Simulation summary

Cs6KNaS4 [I-42m] by r2SCAN => E_form -1.2 eV per atom
InGa2As2Sb [Cm, #8], (010) surface, 4.2 Å film by HSE06 => mean nearest-neighbour distance 2.481 Å, slab thickness d between the centres of the outermost atoms 3.064 Å, minimum interatomic distance 2.402 Å
Rh2Al5 [P63/mmc, #194], tungsten-for-rhodium substitution (WRh) (12-fold site), 1 in 8 by vdW-DF2 => density of states within about 0.4 eV of the Fermi energy 0.312 states/eV per atom
MgY2GeO6 [R-3, #148], (11-20) surface, 8.1 Å film by r2SCAN+rVV10 => electron affinity χ 2.7 eV
Cs2BaCd2O4 [C2/m, #12], (010) surface, 4.0 Å film by rVV10 => electron affinity χ 1.8 eV
NaTi2Cl6 [P-31m, #162], neutral sodium on the titanium site (NaTi), 27-atom cell by GW (G0W0 from r2SCAN) => theoretical largest gap near E_F 3.378 eV
ScAlN2 [P3m1, #156], (11-20) surface, 6.6 Å film by mBEEF (remark: doubtful: it includes the strain energy of another functional's geometry) => γ_surf 1.5 J/m^2
titanium(IV) telluride [P63mc, #186], sheet, 2 layers by r2SCAN+D3(BJ) => mean nearest-neighbour distance 2.764 Å, vertical height h between the lowest and highest atoms 10.24 Å, average spacing between neighboring layers 6.804 Å
Ta3B4 [Immm, #71], niobium-for-tantalum substitution (NbTa) (12-fold site), 1 in 15 by HISS => density of states within about 0.4 eV of the Fermi energy 0.220 states/eV per atom
W3GeSi5 [Fmm2, #42] by LDA => density of states within about 0.4 eV of the Fermi energy 0.165 states/eV per atom
UMoC2 [Pnma, #62], (001) surface, 5.5 Å film by PET-OMat-S (machine-learned potential) => γ_surf 2.7 J/m^2
Mn2Zn5, (001) film, about 10 Å thick ({11-23} on the underlying hexagonal axes), with Fe for the outermost Mn by HSE06 => theoretical electronic band gap 0.0 eV
VCr2Pt8 [Immm, #71], (001) surface, 17.3 Å film by PBEsol => work function φ 5.1 eV
Au2AgZn [P4/mmm, #123], (110) surface, 8.5 Å film by HSE06 => theoretical electronic band gap 0.0 eV
HBiSe2O6, neutral missing oxygen atom (VO) (site 5 of 6) in a sheet, 30-atom cell by r2SCAN (remark: doubtful) => electron affinity χ 2.5 eV
ScPtAl [Pnma, #62], (001) surface, 7.5 Å film by HSE06 => density of states within about 0.2 eV of the Fermi energy 0.421 states/eV per atom
hafnium(IV) telluride [P-3m1, #164], tantalum-for-hafnium substitution (TaHf), under -2.4% of biaxial strain in the (0001) plane, 25% Ta by rev-vdW-DF2 => lattice parameter a 3.841 Å, c 6.737 Å, mean dopant-site bond length (CN = 6) 2.826 Å, change in average atomic volume -0.655 %
Sc2Te [I4/mmm], neutral Sc-on-Te antisite, 30-atom cell by r2SCAN => average outward displacement of the defect's nearest neighbors 0.008 Å, largest atomic shift in the host crystal 0.067 Å
CoPt2Ni3 [P3m1] by PBEsol => total magnetic moment per atom 0.7 μB/atom
Hf3Zr4TiN8 [Cm, #8], neutral missing nitrogen atom (VN) (site 8 of 8), 48-atom cell by r2SCAN => average outward displacement of the defect's nearest neighbors 0.034 Å, largest atomic shift in the host crystal 0.044 Å
FeNi5Ga2 [I4/mmm, #139], (100) surface, 7.3 Å film by r2SCAN => work function φ 4.7 eV
Pd3Au8 [C2/m], (100) surface, 8.6 Å film by PBEsol => γ_surf 1.5 J/m^2
KCa2O6I [R3, #146], neutral calcium on the iodine site (CaI), 40-atom cell by LAK => total magnetization of the cell 5 μB, largest on-site spin moment 0.934 μB
CrPtNi3 [C2/m, #12], (010) surface, 7.2 Å film by HSE06 (remark: doubtful: it includes the strain energy of another functional's geometry) => γ_surf 2.3 J/m^2